DFT results

We ran optB88-vdW//rev-vdW-DF2 on the reaction Ru(C2H5)Cp(CO)2* → Ru(C2H5)(CO)2* + (Cp)* on Ru(0001) precovered with 7.5 NH per nm² (surface cell area 1.59 nm²) (remark: the same calculation in rev-vdW-DF2 missed its lab check on clean surfaces' barriers; the layer has a lower arrangement that the search missed) and found that its activation barrier relative to the adsorbed reactant is 1.81 eV. We ran HSE on Ga-site Mn in beta-gallium sesquioxide [C2/m, monoclinic] (charge -1, spin 5/2, on the Ga site with 6 O at a mean 2.00 Å, about Cs symmetry, nucleus: O with 2 Ga at 1.80 Å and 1 Mn at 2.06 Å, 2.06 Å from the atom with the most spin) and found that its ¹⁷O A-tensor eigenvalue of smallest magnitude is -9.30 MHz, its oxygen-17 hyperfine interaction tensor eigenvalue with the middle absolute value is -10.1 MHz, its principal component of A(¹⁷O) with the largest absolute value is -12.3 MHz and its core-polarisation term of the isotropic ¹⁷O HFCC is 0.55 MHz.